According to DFT (r2SCAN), the Pt(Bi)^{0} defect (site 1 of 2) in Bi5PtSr8 (I-4, #82) (cell size N_atoms = 28) has an average nearest-neighbor outward relaxation at the defect site of -0.072 Å and a largest displacement of a host atom of 0.225 Å.
According to MS1, the Cs(i)^{0} defect in In2LaCsBr6 (R3, #146) (30-atom host supercell, chemical potentials taken from the elemental phases) (remark: doubtful: it includes the strain energy of another functional's geometry) has an energy of formation of -0.3 eV.
At the DFT (PBEsol) level, the O(i)^{0} defect in ZnBa2N2 (I4/mmm, #139) (25-atom host supercell, chemical potentials taken from the elemental phases) shows an energy of formation of -1.6 eV.
According to PET-MAD-S 1.6 (machine-learned potential), AuNa2Rb3Sb2 (R-3m, #166) has an elastic tensor component C44 of 6.84 GPa, a ν (Hill average) of 0.287, an isotropic aggregate V_P of 2.650 km s⁻¹, a transverse sound velocity v_t of the polycrystalline aggregate of 1.448 km s⁻¹ and a Θ_D (elastic) of 148.4 K.
At the r²SCAN+rVV10 level, the (11-20) surface of CoVSi (R-3m, #166) (film 7.5 angstroms in thickness) (remark: doubtful) shows an E_vac − E_F of 4.6 eV.
According to DFT (PBEsol), Be substituting for Si in akimotoite (MgSiO3) (R-3) (1 in 14) has a cell spin magnetic moment of 2 μ_B and a largest atomic spin magnetic moment of 0.394 μ_B.
At the hybrid DFT (HSE06) level, Bi substituting for Sb in Pt5SnSb (P4/mmm) (1 in 4) shows an electronic DOS in a window of about ±0.4 eV centered on the Fermi energy of 0.307 states/eV per atom.
According to DFT (r2SCAN), GaIn2AsSb2 (P-4m2, #115) has a calculated energy gap between occupied and unoccupied states of 0.000 eV.
At the hybrid DFT (HSE06) level, the (001) surface of PtSrH4 (Immm, #71) (film 7.0 angstroms in thickness) shows a conduction band minimum below the vacuum level of 3.7 eV.
At the DFT (r2SCAN) level, the Lu(Y) defect in CuY3Mg3Si2 (P-62m, #189) (substituted fraction x = 1/9) shows a lattice constant a of 7.172 Å, a cell parameter along the c axis of 4.260 Å, an average distance from the dopant site to its 15 nearest neighbors of 3.317 Å and a relative change in volume per atom of -0.666 %.
At the DFT (r2SCAN) level, the Sc(Ta) defect in RuMoTaTi (F-43m, #216) (substituted fraction x = 1/8) shows a lattice constant a of 6.297 Å, an average distance from the dopant site to its 8 nearest neighbors of 2.765 Å and a relative change in volume per atom of 0.371 %.
At the DFT (r2SCAN) level, the In(Pb) defect (site 1 of 2) in Pb2ScLiO6 (R3, #146) (dopant: In, 25%) shows a lattice constant a of 5.436 Å, a cell parameter along the c axis of 14.63 Å, an average distance from the dopant site to its 6 nearest neighbors of 2.175 Å and a relative change in volume per atom of -0.594 %.
According to DFT (PBEsol), HfCu2BaSe4 (I222, #23) has a calculated E_g^dir of 1.255 eV.
According to DFT (PBEsol), Zn2HgTe3 (Imm2, #44) (remark: without LO-TO splitting) has a highest optical phonon frequency at Γ of 183 cm⁻¹.
At the MGGAC level, MgAgZn2 (I-4m2) shows an electronic DOS in a window of about ±0.2 eV centered on the Fermi energy of 0.231 states/eV per atom and a ⟨v_F⟩ of 11.34 10⁵ m/s.
According to DFT (r2SCAN), the (110) surface of Sc3VRu4 (P4/mmm) (4.4 Å film) has a mean nearest-neighbor separation of 2.439 Å, a film thickness t from the outermost nuclear positions of 3.379 Å and a minimum nearest-neighbour distance of 2.319 Å.